Calculations on an In atom (bonded to 5 O at 2.07 to 2.24 Å) in amorphous InGaZnO4 of low density (5.53 g/cm³) (defect-free, quenched sample 7) with r2SCAN with semicore states (remark: such values missed their lab check, which had only other elements; a learned potential made the glass) yield a ¹¹⁵In NQCC (C_Q) of 329 MHz.

With LAK on r2SCAN geometries, we obtain for an In atom (bonded to 6 O; to 5 O without the defect; 3.79 Å from the defect) at an O vacancy (charge 0; the missing O was bonded to 1 In, 1 Ga and 1 Zn; nearest metals Ga at 1.5 Å, In at 1.7 Å, Zn at 2.3 Å, In at 3.2 Å and Zn at 3.4 Å) in amorphous In-Ga-Zn oxide (In:Ga:Zn = 4:2:3) (remark: such values missed their lab check, which had only other elements; a learned potential made the glass) a ¹¹⁵In NQCC (C_Q) of 185 MHz.

With LAK on r2SCAN geometries, we obtain for an In atom (bonded to 5 O; to 6 O without the defect; 3.35 Å from the defect) at interstitial H (charge -1; as a hydroxyl; nearest metals In at 2.5 Å, In at 2.8 Å, In at 2.8 Å, In at 3.1 Å and In at 3.4 Å) in amorphous In-Zn oxide (In:Zn = 2:1) (remark: such values missed their lab check, which had only other elements; a learned potential made the glass; metals trap two of the electrons, and in HSE06 such forms are almost never as stable as charge +1; includes a lasting rearrangement of the glass) a ¹¹⁵In NQCC (C_Q) of 225 MHz.

With HSE06 on r2SCAN geometries, we obtain for an In atom (bonded to 4 O; 3.52 Å from the defect) at an O vacancy (charge 0; the missing O was bonded to 3 In; nearest metals In at 1.8 Å, In at 1.8 Å, In at 3.0 Å, In at 3.2 Å and In at 3.5 Å) in a-InGaZnO (In:Ga:Zn = 10:1:1) (remark: such values missed their lab check, which had only other elements; a learned potential made the glass) a ¹¹⁵In NQCC (C_Q) of 180 MHz.